DFT results

tetragonal BaLa2ZnO5 (I4/mcm, no. 140); r2SCAN; bulk modulus B 118 GPa
monoclinic Ba3MgO4 (P21/m, no. 11); r2SCAN; bulk modulus B 76 GPa
triclinic Sr2C3ON4(CO3) (P1, no. 1); r²SCAN+rVV10; bulk modulus B 71 GPa
cubic RuZn6 (Fm-3m, no. 225); r2SCAN; bulk modulus B 121 GPa
orthorhombic V2N (divanadium nitride) (Pnma, no. 62); r2SCAN; bulk modulus B 267 GPa
orthorhombic ScNiAl (Cmcm, no. 63); r2SCAN; bulk modulus B 122 GPa
perovskite rubidium calcium hydride; r2SCAN; bulk modulus B 26 GPa
triclinic KHgInO3 (P-1, no. 2); r2SCAN; bulk modulus B 51 GPa
tetragonal BaPb2BrF5 (P4/nmm, no. 129); r2SCAN; bulk modulus B 42 GPa
hexagonal V4PdP5 (P63/mmc, no. 194); r2SCAN; bulk modulus B 133 GPa
monoclinic Ag2HgP2 (C2/m, no. 12); r²SCAN+rVV10; bulk modulus B 81 GPa
hexagonal TbPtAs (P63mc, no. 186); r2SCAN; bulk modulus B 122 GPa
orthorhombic Ca2Rh5B4 (Fmmm, no. 69); r2SCAN; bulk modulus B 171 GPa
tetragonal EuAu2Ge2 (I4/mmm, no. 139); r2SCAN; bulk modulus B 83 GPa
rhombohedral MgMnAl2O6 (R3, no. 146); r²SCAN+U; bulk modulus B 224 GPa
hexagonal Ni6Ga2Si (P-62m, no. 189); PBE; bulk modulus B 173 GPa
monoclinic AcPaO4 (C2/c, no. 15), spin-unpolarized; r2SCAN; bulk modulus B 80 GPa
cubic V2MoFe2Be18 (Fd-3m, no. 227); r2SCAN; bulk modulus B 144 GPa
cubic GdHfN2 (Fd-3m, no. 227); PBE; bulk modulus B 203 GPa
ScWBe2B2 (P-3m1); r2SCAN; bulk modulus B 191 GPa
rhombohedral CaTi(BO3)2 (R-3, no. 148); r²SCAN+rVV10; bulk modulus B 137 GPa
rhombohedral ScMg5Au4 (R-3m, no. 166), spin-unpolarized; r2SCAN; bulk modulus B 81 GPa
cubic YRh6SnB2 (Fm-3m, no. 225); r2SCAN; bulk modulus B 206 GPa
rhombohedral Rh2O3 (rhodium(III) oxide) (R-3c, no. 167); r²SCAN+U; bulk modulus B 251 GPa
NaTl4O2I (C2/c); r²SCAN+rVV10; bulk modulus B 18 GPa
NaB3CN2 (Cmcm); r2SCAN; bulk modulus B 110 GPa
cubic Cs2AgAu (Fm-3m, no. 225); r²SCAN+rVV10; bulk modulus B 14 GPa
trigonal Tb2CH2 (P-3m1, no. 164); PBE; bulk modulus B 94 GPa
orthorhombic V4RhPtB4 (Pmmm, no. 47); r2SCAN; bulk modulus B 267 GPa
tetragonal GdAg2 (I4/mmm, no. 139); r2SCAN; bulk modulus B 79 GPa
monoclinic K2Ti2O5 (potassium dititanate) (C2/m, no. 12); r²SCAN+rVV10; bulk modulus B 71 GPa
orthorhombic Cs5Nb2S4Cl9 (Immm, no. 71); r²SCAN+rVV10; bulk modulus B 19 GPa